DFT results

Formula & Symmetry & Case & Theory & Remark & Result \\
\hline
a-HfO2 with a surface OH coverage of 6.7 per nm² & - & reaction [C5H7O2]* + Hf(NMe2)4 → NMe2* + [C5H7O2]Hf(NMe2)3* (Hf(NMe2)4 = tetrakis(dimethylamido)hafnium) at a full inhibitor layer of acetylacetone (enol) (bound by Hacac + OH* → C5H7O2* + H2O; 3.3 per nm²), at a gas pressure of 10 Pa, in a 1.19 nm² simulation cell & transition-state theory on r²SCAN+rVV10 & not checked against measurements; a product has no bond to the surface, and might desorb; from a constrained structure, not a true saddle; one patch of a glass that a learned potential made; with estimated vibrations & log10(k_−1/s⁻¹) for the reverse step at 250 °C -2.4 \\
Ir & Fm-3m & shear plane (111), shear direction [-1-12], remaining stresses zero & DFT-PBEsol & the same calculation in r2SCAN missed its lab check; in r2SCAN an instability sets in before the peak & theoretical strength in shear τth (first local maximum of the Cauchy stress) 30.8 GPa \\
interstitial O at the coincidence interface of C54 TiSi2(001) with Si-terminated 3C-SiC(111) & - & one solute atom per 0.59 nm², matched at 3:7 surface cells, rotated by 10.7°, SiC strained by 1.6% and 1%, with a the shortest axis and c the longest & RPBE & the same calculation in r2SCAN missed its lab check; an idealized interface, with no sites tried inside the SiC; includes a transfer of charge that parted faces wouldn't have & solute-induced change in the work of separation per solute atom in the Rice-Wang model, solute on the SiC side after fracture (negative = embrittling) -0.59 eV \\
amorphous mixed oxide of indium, gallium and zinc in the atomic proportions 5:1:6 & - & In atom (neighbours O at 2.10, 2.11, 2.12, 2.14 and 2.18 Å; nearest metal Zn at 2.96 Å; 4.4 Å from the defect) at an O vacancy (charge +1; the missing O was bonded to 1 In and 3 Zn; nearest metals Zn at 1.8 Å, In at 2.0 Å, Zn at 2.5 Å, Zn at 2.8 Å and Zn at 3.7 Å) & DFT-r2SCAN & not checked against measurements; a learned potential made the glass; it may ionize in a larger cell; this method's Ga and In couplings were 30 to 70% too small in two measured radicals; the isotropic part lacks core polarization; this form is never the stable one in HSE06 & ¹¹⁵In hyperfine tensor average (Axx + Ayy + Azz)/3 57.0 MHz; A_min(¹¹⁵In) (hyperfine principal value of smallest magnitude) 55.5 MHz; ¹¹⁵In HFCC (intermediate-magnitude principal component) 56.1 MHz; principal value of A(¹¹⁵In) with the largest magnitude 59.2 MHz \\